Calculated properties

Crystal & System & Theory & Remark & Result \\
\hline
bare, unpassivated (-111) surface of the monoclinic polymorph of ZrO2 & surface Zr atom (bonded to 6 O, and to N of the adsorbate; 0.9 Å below the adsorbate-free surface's top heavy atom; one of 2 alike) beside intact adsorbed Sn(NMe2)4, θ = 0.75 nm⁻² & HSE06 ΔSCF on r²SCAN+rVV10 geometries & its lab check passed, but had no case like this; less sure, as electrons probably drifted into a level that the hole pulls down; less sure for a transition metal in a compound & Zr 3d5/2 core-level shift with respect to the substrate line -0.23 eV \\
hydroxylated monoclinic HfO2(-111), with 2.3 terminal OH and 2.3 bridging OH per nm² & Zr atom (in C4H13N2OZr; bonded to O and 2 N, and to 2 O of the surface) of the adsorbed product of the step O-Zr(NMe2)3* + H2O → O-Zr(NMe2)2(OH)* + HNMe2 (earlier: Zr(NMe2)4 binds at O-H and loses NMe2 as HNMe2), coverage 0.76 per nm² & r²SCAN ΔSCF on r²SCAN+rVV10 geometries & not checked against measurements; the product may have lower forms; less sure for a transition metal in a compound & Zr 3d5/2 CLS relative to Zr bonded to 4 N in gaseous TDMAZ 0.97 eV; initial-state part of the Zr 3d5/2 shift (relative to Zr bonded to 4 N in gaseous Zr(NMe2)4) 1.58 eV; final-state (screening) part of the Zr 3d5/2 shift (relative to Zr bonded to 4 N in gaseous Zr(NMe2)4) -0.61 eV \\